DFT results

DFT-HSE06 gives Pb2CdSnSe2S2 (space group Pm) (1:1 superlattice) (remark: doubtful: it includes the strain energy of another functional's geometry) a formation enthalpy of -0.51 eV atom⁻¹.